First-principles data

Within rigid-ion Morse (force field), Ba2TiGeO6 in Fm-3m is found to have a lowest q = 0 optical phonon frequency ν_opt (minus sign if imaginary) of 139.6 cm-1.

Within r²SCAN+D3(BJ), O1-nickel dioxide is found to have a lowest q = 0 optical phonon frequency ν_opt (minus sign if imaginary) of 532.8 cm-1.

δ-Pd2Al3 ((11-20)-plane biaxial strain: -1%) was studied in r²SCAN, where its lowest q = 0 optical phonon frequency ν_opt (minus sign if imaginary) equals 148.9 cm-1.

RbC2N2Br in C2/m (on the lattice of KC2N2Br) was studied in r²SCAN, where its lowest q = 0 optical phonon frequency ν_opt (minus sign if imaginary) equals -124.9 cm-1.

Within r²SCAN, TiMo5 in Cmmm is found to have a lowest q = 0 optical phonon frequency ν_opt (minus sign if imaginary) of 190.7 cm-1.

monoclinic bismuth sulfoiodide in P2_1/m (lattice fixed to that of BiSBr) was studied in MACE-MPA-0+D3(BJ) (machine-learned potential), where its lowest q = 0 optical phonon frequency ν_opt (minus sign if imaginary) equals 51.29 cm-1.

Within PET-OMAD-S (machine-learned potential), orthorhombic Na3TaS2Se2 in Fmm2 is found to have a lowest q = 0 optical phonon frequency ν_opt (minus sign if imaginary) of 54.48 cm-1.

Within r²SCAN, Cd5ZnSSe5 in R3 (-0.5% biaxial strain in the (0001) plane) is found to have a lowest q = 0 optical phonon frequency ν_opt (minus sign if imaginary) of 36.45 cm-1.

Within PBEsol, hexagonal Mg3HgO4 in P-6m2 is found to have a lowest q = 0 optical phonon frequency ν_opt (minus sign if imaginary) of -161.9 cm-1.

Ga2SSe2 in Cm was studied in PBEsol, where its lowest q = 0 optical phonon frequency ν_opt (minus sign if imaginary) equals 43.93 cm-1.

BaCu2Al in R-3m (+0.75% uniaxial strain along [0001]) was studied in HSE06, where its lowest q = 0 optical phonon frequency ν_opt (minus sign if imaginary) equals 52.05 cm-1.

trigonal B3AlP2Sb2 in P3m1 was studied in PBEsol, where its lowest q = 0 optical phonon frequency ν_opt (minus sign if imaginary) equals 44.30 cm-1.

trigonal Ru2AlSi2 in P-3m1 (lattice fixed to that of Co2AlSi2) was studied in r²SCAN, where its lowest q = 0 optical phonon frequency ν_opt (minus sign if imaginary) equals 172.9 cm-1.

Within r²SCAN, rhombohedral CaLa2Ir in R-3m is found to have a lowest q = 0 optical phonon frequency ν_opt (minus sign if imaginary) of 45.05 cm-1.

tetragonal In5As4Sb in I-4 ([001], [110] shear strain component = +2.4%) was studied in r²SCAN, where its lowest q = 0 optical phonon frequency ν_opt (minus sign if imaginary) equals 56.61 cm-1.

TiRuCoGa in F-43m (at 4 GPa) was studied in HISS, where its lowest q = 0 optical phonon frequency ν_opt (minus sign if imaginary) equals 246.3 cm-1.

rhombohedral KInO2 in R-3m (lattice fixed to that of KLuO2) was studied in optB88-vdW, where its lowest q = 0 optical phonon frequency ν_opt (minus sign if imaginary) equals 109.0 cm-1.

Within HSE06, Na2AgCl3 in Immm (+1% biaxial strain in the (001) plane) is found to have a lowest q = 0 optical phonon frequency ν_opt (minus sign if imaginary) of 53.69 cm-1.

rhombohedral Li3NbS3Te in R3m was studied in r²SCAN, where its lowest q = 0 optical phonon frequency ν_opt (minus sign if imaginary) equals 60.61 cm-1, its average ε∞ equals 3.366, its directionally averaged long-wavelength refractive index equals 1.835 and its double refraction (ne − no) equals 0.101.

tetragonal Ca2HgNSb in P4/mmm was studied in PBEsol, where its lowest q = 0 optical phonon frequency ν_opt (minus sign if imaginary) equals 37.70 cm-1.

rhombohedral BaSrS2O8 in R-3 (under 5 GPa) was studied in r²SCAN, where its lowest q = 0 optical phonon frequency ν_opt (minus sign if imaginary) equals 51.57 cm-1.

cubic Al3Y in Pm-3m (lattice fixed to that of Mg3Y) was studied in PBEsol, where its lowest q = 0 optical phonon frequency ν_opt (minus sign if imaginary) equals 75.56 cm-1.

rhombohedral CdHg2Zn2Se5 in R3m was studied in r²SCAN, where its lowest q = 0 optical phonon frequency ν_opt (minus sign if imaginary) equals 18.41 cm-1.

Within MACE-MPA-0 (machine-learned potential), cubic BaSrTiNbO6 in F-43m is found to have a lowest q = 0 optical phonon frequency ν_opt (minus sign if imaginary) of 72.30 cm-1.